Formula  Symmetry  System  Method  Isomer shift (IS) at the Sn site relative to CaSnO3 or SnO2 [mm/s]  ΔE_Q(Sn) [mm/s]  EFG V_zz (Sn) [×10²¹ V/m²]  η of the EFG at Sn
LiSrMgSn2  I-4m2  119Sn Mössbauer spectrum  r²SCAN  1.92  -0.76  9.16  0.16
Au6Al2Sn  C2/m  119Sn Mössbauer spectrum  r²SCAN  2.14  -1.39  16.7  0.00
Mg2Ni3Sn  P63/mmc  119Sn Mössbauer spectrum  r²SCAN  1.65  1.21  -14.6  0.00
Hf4Co2In4Sn  P2/m  119Sn Mössbauer spectrum  r²SCAN  1.91  1.67  -18.7  0.69
BaPtSn2  R-3m  119Sn Mössbauer spectrum  r²SCAN  1.98  0.05  -0.55  0.00
Au2SnBi  R3m  119Sn Mössbauer spectrum  r²SCAN+rVV10  2.41  -0.29  3.54  0.00
Ti4SnBi  C2/m  119Sn Mössbauer spectrum  r²SCAN  1.67  0.37  -4.35  0.32
MgPd4Sn2  R-3m  119Sn Mössbauer spectrum  r²SCAN  1.56  -0.11  1.36  0.00